DFT results

* reaction Mo(cyclo[CCHCHCHCH])(Cp)* → Mo(Cp)* + cyclo[CCHCHCHCH]* on Mo/Si-terminated tetragonal MoSi2(110): harmonic transition-state theory on r2SCAN+rVV10//rev-vdW-DF2 (remark: the same calculation in rev-vdW-DF2 missed its lab check on barriers; an adsorbate's ring lies on the surface, and has nearly left its metal; the saddle has no imaginary mode on a rigid slab) 200 °C forward rate constant, log10(k/s⁻¹) 5.3, 300 °C forward rate constant, log10(k/s⁻¹) 6.6, 400 °C forward rate constant, log10(k/s⁻¹) 7.6
* the reaction Cu(cyclo[CH2CH2CHCHCH2CHCHCH])(hfac)* → Cu(hfac)* + cyclo[CH2CH2CHCHCH2CHCHCH]* on Al/Cu-terminated θ-CuAl2(101), hfac: hexafluoroacetylacetonate: harmonic transition-state theory on RPBE//rev-vdW-DF2 (remark: a bond is so stretched that an adsorbate may be little more than its pieces) 200 °C forward rate constant, log10(k/s⁻¹) 11.5, 300 °C forward rate constant, log10(k/s⁻¹) 11.7, 400 °C forward rate constant, log10(k/s⁻¹) 11.8
* reaction MoO2(acac)2* → MoO(acac)2* + O* on Mo(110) precovered with 9.1 CO per nm², 1.75 nm² cell, acac: acetylacetonate: harmonic transition-state theory on r2SCAN+rVV10//rev-vdW-DF2 (remark: the same calculation in rev-vdW-DF2 missed its lab check on clean surfaces' barriers; the barrier may be too high, as the path starts above the reactants' lowest state; may be too fast, as any rise to the separated fragments isn't counted) 200 °C forward rate constant, log10(k/s⁻¹) 4.5, 300 °C forward rate constant, log10(k/s⁻¹) 5.8, 400 °C forward rate constant, log10(k/s⁻¹) 6.7, base-10 logarithm of the reaction probability per incident gas molecule at 300 °C, if not blocked by the layer 0.0
* elementary step *SiH2CH3 → *SiHCH3 + *H on the Ni/Si-terminated (010) facet of NiSi in the cell setting with b < a < c: harmonic transition-state theory on rev-vdW-DF2 (remark: this method missed its lab check on barriers; a bond is so stretched that an adsorbate may be little more than its pieces; the path may not begin at the reactant's pose; no saddle, as the path falls straight to the products) 200 °C forward rate constant, log10(k/s⁻¹) 12.3, 300 °C forward rate constant, log10(k/s⁻¹) 12.5, 400 °C forward rate constant, log10(k/s⁻¹) 12.6